At the r²SCAN+rVV10 level, TaMoN(001) (P4/nmm) on a MgTe2O5(110) (Pbcn) substrate (remark: this method failed a lab check: work of separation) shows an ideal work of separation (W_sep) of 1.34 J m⁻². At the r²SCAN+rVV10 level, Nb3Si2(110) (P4/mbm) on a Te2O5(001) (P2_1) substrate (remark: this method failed a lab check: work of separation) shows an ideal work of separation (W_sep) of 3.00 J m⁻². According to r²SCAN+rVV10, Zr3Si(110) (P4_2/n) on a Ti2O3(01-12) (R-3c) substrate has an ideal work of separation (W_sep) of 2.77 J m⁻², a shortest interatomic distance across the interface of 2.18 Å and a contact potential difference (CPD) of 0.84 eV. According to r²SCAN+rVV10, Fm-3m SrCl2(111) on Pna21 LiB3O5(210) has an ideal work of separation (W_sep) of 0.53 J m⁻², a shortest interatomic distance across the interface of 1.96 Å and an interfacial dipole energy of -0.11 eV. At the r²SCAN+rVV10 level, NiAl(110) on Mo2C(110) (ζ-Fe2N structure) shows a separation work of 3.50 J m⁻², an interfacial work of adhesion (bounded above by 2γ of the metal) of 3.50 J m⁻², a Young–Dupré contact angle of 41 deg and an interface spacing of 1.87 Å. According to r²SCAN+rVV10, CuAlTe2(110) (I-42d) on an AgBr(100) (Fm-3m) substrate has an ideal work of separation (W_sep) of 0.54 J m⁻², a shortest interatomic distance across the interface of 2.39 Å and an interfacial dipole energy of 0.45 eV. According to r²SCAN+rVV10, RbNdS2(0001) (R-3m) on a MoS2(0001) (R3m) substrate has an ideal work of separation (W_sep) of 0.26 J m⁻², a shortest interatomic distance across the interface of 3.48 Å and an interfacial dipole energy of -2.43 eV. At the r²SCAN+rVV10 level, YSi2(001) (I4_1/amd) on an YScO3(001) (Pnma) substrate (remark: this method failed a lab check: work of separation) shows an ideal work of separation (W_sep) of 1.52 J m⁻². According to r²SCAN+rVV10, K3OI(110) (Pm-3m) on a CaCN2(01-12) (R-3m) substrate has an ideal work of separation (W_sep) of 0.25 J m⁻², a shortest interatomic distance across the interface of 3.07 Å and an interfacial dipole energy of -0.63 eV. At the r²SCAN+rVV10 level, LaS(100) (Fm-3m) on a Ru2Si(001) (Pnma) substrate shows an ideal work of separation (W_sep) of 2.44 J m⁻², a shortest interatomic distance across the interface of 2.41 Å and a contact potential difference (CPD) of -2.62 eV. According to r²SCAN+rVV10, Ga2O3(10-11) (R-3c) on a CaO(100) (Fm-3m) substrate has an ideal work of separation (W_sep) of 1.15 J m⁻², a shortest interatomic distance across the interface of 1.90 Å and an interfacial dipole energy of 2.56 eV. At the r²SCAN+rVV10 level, LaGa2(10-11) (P6/mmm) on a Sb2Se3(100) (Pnma) substrate (remark: this method failed a lab check: work of separation) shows an ideal work of separation (W_sep) of 1.11 J m⁻².